According to DFT-PBE, the (11-20) surface of CsVBr3 (P63/mmc) (7.5 Å film) (remark: not the ground state) has a calculated band-gap energy of 0.6 eV.
According to DFT-PBE, neutral antisite P on the In sublattice (next to 4 As) in trigonal In3PAs2 (P3m1) (24-atom cell, from the pure elements) (remark: doubtful) has a ΔE_f of 1.9 eV.
According to rVV10, a freestanding sheet of Al3BN4 (remark: doubtful: it includes the strain energy of another functional's geometry) has an enthalpy of formation of -0.8 eV atom⁻¹.
According to SevenNet-l3i5 (machine-learned potential), TiTaWMo (Cmm2) has a mean atomic volume of 17 Å³/atom.
At the DFT-PBE level, a neutral Na vacancy in B1 NaCl (32-atom cell, Na-rich) shows a ΔE_f of 5.0 eV.
According to DFT-PBE, SnGe2S5O (P1) (remark: doubtful) has a directionally averaged hole effective mass (harmonic mean) of 1.365 m_e.
According to DFT-r2SCAN, the (110) facet of beta′-AlNi2Ti (4.2 Å film) has a workfunction of 4.3 eV.
At the DFT-PBE level, the (11-20) surface of MoN (P63/mmc) (4.3 Å film) shows an average nearest-neighbor distance of 2.070 Å, a vertical distance between the film's topmost and bottommost nuclei of 2.734 Å and a closest atom–atom distance of 2.044 Å.
According to DFT-PBE, the (11-20) facet of rhombohedral ordered Hf0.5Zr0.5C (R-3m) (4.9 Å film) has a workfunction of 3.6 eV.
According to optB88-vdW, a B-for-C substitution in trigonal Al2Zr4CN (P-3m1) (1 in 4) (remark: doubtful: it includes the strain energy of another functional's geometry) has a ΔE_sub of 1.3 eV.
At the PW91 level, monoclinic TiZnO3 (C2/m) (remark: doubtful) shows a directionally averaged hole effective mass (harmonic mean) of 0.817 m_e.
According to DFT-PBEsol, the (111) surface of Mo (Im-3m) (6.3 Å film) has an average nearest-neighbor distance of 2.594 Å, a vertical distance between the film's topmost and bottommost nuclei of 5.020 Å and a closest atom–atom distance of 2.510 Å.
According to DFT-r2SCAN, cubic ordered Cs0.75K0.25Cl (Im-3m) (remark: doubtful: the cell and its end members may not have kept one structure) has an energy of mixing ΔE_mix (reference states: CsCl and KCl, both in space group Pm-3m) of 25.89 meV atom⁻¹.
At the MACE-MPA-0 (machine-learned potential) level, a neutral interstitial H atom in tetragonal BiSrBaCl (P4/mmm) (32-atom cell, from the pure elements) shows a ΔE_f of 0.0 eV.
According to DFT-r2SCAN, the (10-10) facet of rhombohedral AgCo (R-3m) (3.9 Å film) has a net magnetic moment μ of 1.0 μB/atom.
At the DFT-PBE level, an O-for-N substitution (next to 6 Al) in cubic ordered Sc0.25Al0.75N (Pm-3m) (6.25% O) (remark: doubtful: the moment doesn't fit the electron count, so bands are partly filled on this k-mesh) shows a net spin magnetisation per cell of 0.518 μ_B and a largest local spin magnetic moment μ_spin of 0.046 μ_B.